Simulation summary

| Compound | Case | Functional | Remark | Mean optical permittivity |
|---|---|---|---|---|
| vacancy-compensated Bi-doped Hf0.5Zr0.5O2 (monoclinic, P21/c) with 12.5% Bi on cation sites and 3.12% vacancies on O sites | fully relaxed, single Hf14Zr14Bi4O62 SQS | r²SCAN+rVV10 | not checked against measurements | 4.86 |
| tetragonal (P42/nmc) HfO2 with Sc on 12.5% of the cation sites and compensating vacancies on 3.12% of the O sites | stress-free, one quasi-random Hf28Sc4O62 cell | r²SCAN+rVV10 | not checked against measurements; the tetragonal cell is distorted, and is tetragonal only on average | 4.69 |
| tetragonal ZrO2 in P42/nmc with Ge at 6.25% of the cation sites and uncompensated O vacancies at 3.12% of the O sites | fully relaxed, single Zr30Ge2O62 SQS | HSE06 hybrid DFT | not checked against measurements; the tetragonal cell is distorted, and is tetragonal only on average | 4.79 |
| P42/nmc-phase ZrO2 with 6.25% La and 3.12% Ce cation substitution, compensated by vacancies on 1.56% of the O sites | fully relaxed, single Zr29La2CeO63 SQS | r²SCAN+rVV10 | not checked against measurements | 5.12 |
| t-Hf0.5Zr0.5O2 (P42/nmc) | epitaxially strained to the (011) plane of the polar phase at -2% biaxial strain, in its own lowest-energy orientation, single Hf16Zr16O64 SQS | DFT-LDA | not checked against measurements | 5.42 |
| monoclinic (P21/c) ZrO2 with Al on 12.5% of the cation sites and compensating vacancies on 3.12% of the O sites, with the dopants filling adjacent cation planes in turn, normal to the polar phase's a axis | Zr28Al4O62 cell at its equilibrium lattice parameters | HSE06 hybrid DFT | not checked against measurements | 4.30 |
| Gd-doped tetragonal (P42/nmc) HfO2 with Gd on 6.25% of cation sites and compensating vacancies on 1.56% of O sites | epitaxially strained to the (111) plane of the polar phase at +2% biaxial strain, in its own lowest-energy orientation, single Hf30Gd2O63 SQS | DFT (PBEsol) | not checked against measurements; the tetragonal cell is distorted, and is tetragonal only on average | 5.05 |
| Y-doped tetragonal (P42/nmc) HfO2 with Y on 12.5% of cation sites and compensating vacancies on 3.12% of O sites | epitaxially strained to the (001) plane of the polar phase at 0% biaxial strain, in its own lowest-energy orientation, single Hf28Y4O62 SQS | r2SCAN meta-GGA | not checked against measurements; the tetragonal cell is distorted, and is tetragonal only on average | 4.55 |
| tetragonal (P42/nmc) ZrO2 with Si on 6.25% of the cation sites | clamped to the polar phase's (111) plane at -3% biaxial strain, in its own lowest orientation, one quasi-random Zr30Si2O64 cell | r2SCAN meta-GGA | not checked against measurements; the tetragonal cell is distorted, and is tetragonal only on average | 4.90 |
| polar orthorhombic (Pca21) HfO2 with Y on 12.5% of the cation sites and Nb on 12.5% of the cation sites | fully relaxed, single Hf24Y4Nb4O64 SQS | r2SCAN meta-GGA | not checked against measurements | 4.85 |
| titanium-doped HfO2, monoclinic P21/c polymorph, 12.5% cation-site doping | fully relaxed, single Hf28Ti4O64 SQS | r²SCAN+rVV10 | not checked against measurements | 4.84 |
| polar orthorhombic (Pca21) HfO2 with Sr on 6.25% of the cation sites and compensating vacancies on 3.12% of the O sites | stress-free, one quasi-random Hf30Sr2O62 cell | DFT (PBEsol) | not checked against measurements | 5.02 |